Calculated properties

## TiSn3O8 (Immm), +2% biaxial strain in the (001) plane, other dimensions held
r2SCAN meta-GGA results
hole mass (harmonic mean over directions): 1.616 m_e
energy relative to the unstrained cell: 15.62 meV/atom
mean in-plane stress, positive in tension: 10.68 GPa